With ωB97X-D3(BJ), we obtain for the gas-phase ligand-exchange reaction TaF5 + BBr3 → TaBrF4 + BBr2F a new Ta–Br bond length in the first product of 2.41 Å, a MBO of the newly formed Ta–Br bond in product 1 of 1.18, a Hirshfeld atomic charge of tantalum in product 1 of 0.90 e, a newly formed B–F bond distance in product 2 of 1.31 Å, a B-F Mayer BO (bond formed, product 2) of 1.29 and a Hirshfeld atomic charge of B in the second reaction product of 0.20 e.
Calculations on the reactant complex (RC) of the protolysis Ta(NH2)Br4(g) + NH3(g) → Ta(NH2)2Br3(g) + HBr(g) (in the singlet electronic state) with ωB97X-D3(BJ) yield a scissile Ta–Br bond distance of 2.51 Å, a Ta–Br Mayer BO (bond cleaved in the reaction) of 1.03, a scissile H–N bond distance of 1.02 Å, a H–N Mayer BO (bond cleaved in the reaction) of 0.95, a r_Ta–N (bond formed during the reaction) of 2.36 Å and a Mayer bond order of the Ta–N bond formed in the reaction of 0.43.
With ωB97X-D3(BJ), we obtain for the homogeneous gas-phase conversion of TaBr5 to Ta(N(CH3)2)Br4 by ligand exchange with Al(N(CH3)2)3 releasing Al(N(CH3)2)2Br an internuclear separation of the reacting Ta–Br bond in the first reactant of 2.46 Å, a Mayer bond order of the first reactant's reacting tantalum–bromine bond of 1.15, a net charge on the Ta atom in reactant 1 by Hirshfeld partitioning of 0.48 e, a length of the aluminum–nitrogen bond that reacts in the second reactant of 1.78 Å, a Mayer bond index for the Al-N bond that reacts in the second reactant of 1.11 and a q_Hirshfeld(Al) in reactant 2 of 0.58 e.